DFT results

- ordered Mg₀.₅Zn₀.₅O (space group R3̄m), -1% [0001] uniaxial strain: GGA-PBEsol static relative permittivity 15.7